r²SCAN predicts that the Mg-doped (11-24)[1-100] symmetric tilt GB in hcp Ru (substituting for Ru 1.2 Å from the boundary plane, one solute atom per 0.65 nm²) (remark: this method missed its lab check) has a segregation energy relative to a substitutional site in bulk Ru (negative = favorable segregation) of -0.33 eV.